Formula; Symmetry; Functional; Result
ilmenite-type sodium niobate; -; a symmetry test for piezoelectricity; "largest coupling of a longitudinal thickness vibration 0.0 %; largest longitudinal piezoelectric strain coefficient 0.0 pC/N; size of the longitudinal piezoelectric coefficient d along c 0.0 pC/N; largest longitudinal piezoelectric stress coefficient 0.00 C/m²; largest transverse coefficient e31,f of a clamped film 0.00 C/m²; largest longitudinal piezoelectric voltage coefficient 0.0 mV m/N"
monoclinic scandium aluminum nitride (ScAl₇N₈); Pm, no. 6; r2SCAN meta-GGA; "largest coupling of a longitudinal thickness vibration 2.8 %; largest longitudinal piezoelectric strain coefficient 3.2 pC/N; largest longitudinal piezoelectric stress coefficient 0.95 C/m²; largest transverse coefficient e31,f of a clamped film 0.68 C/m²; largest longitudinal piezoelectric voltage coefficient 37.6 mV m/N; largest harvesting figure e31,f²/ε 5.8 GPa"
10H-silicon carbide; P3m1, no. 156; r2SCAN meta-GGA; "largest coupling of a longitudinal thickness vibration 0.0 %; largest longitudinal piezoelectric strain coefficient 0.1 pC/N; largest longitudinal piezoelectric stress coefficient 0.07 C/m²; largest transverse coefficient e31,f of a clamped film 0.03 C/m²; largest longitudinal piezoelectric voltage coefficient 1.5 mV m/N; largest harvesting figure e31,f²/ε 0.0 GPa"
NaGeSi2As3; P63; r2SCAN meta-GGA; "largest coupling of a longitudinal thickness vibration 6.2 %; largest longitudinal piezoelectric strain coefficient 13.5 pC/N; largest longitudinal piezoelectric stress coefficient 0.96 C/m²; largest transverse coefficient e31,f of a clamped film 0.35 C/m²; largest longitudinal piezoelectric voltage coefficient 71.3 mV m/N; largest harvesting figure e31,f²/ε 0.7 GPa"
rhombohedral BaTiO3; R3m; r2SCAN meta-GGA; "largest coupling of a longitudinal thickness vibration 44.4 %; largest longitudinal piezoelectric strain coefficient 164.2 pC/N; largest longitudinal piezoelectric stress coefficient 5.95 C/m²; largest transverse coefficient e31,f of a clamped film 10.99 C/m²; largest longitudinal piezoelectric voltage coefficient 122.4 mV m/N; largest harvesting figure e31,f²/ε 111.3 GPa"
tetragonal NaBaMgGaS₄; I4̄, no. 82; r2SCAN meta-GGA; "largest coupling of a longitudinal thickness vibration 3.7 %; largest longitudinal piezoelectric strain coefficient 13.2 pC/N; largest longitudinal piezoelectric stress coefficient 0.47 C/m²; largest transverse coefficient e31,f of a clamped film 0.99 C/m²; largest longitudinal piezoelectric voltage coefficient 133.0 mV m/N; largest harvesting figure e31,f²/ε 9.6 GPa"
orthorhombic BaCdGeS₄; Fdd2, no. 43; r²SCAN+rVV10; "largest coupling of a longitudinal thickness vibration 1.0 %; largest longitudinal piezoelectric strain coefficient 5.3 pC/N; largest longitudinal piezoelectric stress coefficient 0.21 C/m²; largest transverse coefficient e31,f of a clamped film 0.16 C/m²; largest longitudinal piezoelectric voltage coefficient 72.6 mV m/N; largest harvesting figure e31,f²/ε 0.4 GPa"
monoclinic metaboric acid; C2, no. 5; r2SCAN meta-GGA; "largest coupling of a longitudinal thickness vibration 14.1 %; largest longitudinal piezoelectric strain coefficient 12.2 pC/N; largest longitudinal piezoelectric stress coefficient 1.21 C/m²; largest transverse coefficient e31,f of a clamped film 1.92 C/m²; largest longitudinal piezoelectric voltage coefficient 156.3 mV m/N; largest harvesting figure e31,f²/ε 48.1 GPa"
rhombohedral RbBaTiTaO₆; R3m, no. 160; r2SCAN meta-GGA; "largest coupling of a longitudinal thickness vibration 55.4 %; largest longitudinal piezoelectric stress coefficient 7.49 C/m²; largest longitudinal piezoelectric voltage coefficient 135.3 mV m/N; hydrostatic piezoelectric coefficient 27.4 pC/N; least principal strain coefficient in a field along the polar axis 7.1 pC/N; largest coupling of a shear thickness vibration 97.2 %"
LaGaN2; Pna21; r2SCAN meta-GGA; "largest coupling of a longitudinal thickness vibration 2.2 %; largest longitudinal piezoelectric strain coefficient 12.9 pC/N; largest longitudinal piezoelectric stress coefficient 0.94 C/m²; largest transverse coefficient e31,f of a clamped film 1.47 C/m²; largest longitudinal piezoelectric voltage coefficient 58.0 mV m/N; largest harvesting figure e31,f²/ε 10.8 GPa"
K2Mg3Te4; Pm; r²SCAN+rVV10; "largest coupling of a longitudinal thickness vibration 1.0 %; largest longitudinal piezoelectric strain coefficient 16.1 pC/N; largest longitudinal piezoelectric stress coefficient 0.17 C/m²; largest transverse coefficient e31,f of a clamped film 0.23 C/m²; largest longitudinal piezoelectric voltage coefficient 175.5 mV m/N; largest harvesting figure e31,f²/ε 0.6 GPa"
cubic aluminum nitride; I4̄3d, no. 220; r2SCAN meta-GGA; "largest coupling of a longitudinal thickness vibration 1.8 %; largest longitudinal piezoelectric strain coefficient 2.6 pC/N; largest longitudinal piezoelectric stress coefficient 0.90 C/m²; largest transverse coefficient e31,f of a clamped film 0.78 C/m²; largest longitudinal piezoelectric voltage coefficient 24.8 mV m/N; largest harvesting figure e31,f²/ε 5.9 GPa"